crystal, system, functional, remark, nuclear quadrupole coupling constant C_Q of ¹⁷O [MHz]
amorphous InGaZnO4 of low density (5.24 g/cm³), "O atom (bonded to 4 Zn at 1.88 to 2.06 Å), defect-free, quenched sample 5", r2SCAN with semicore states, such values missed their lab check; a learned potential made the glass, 1.15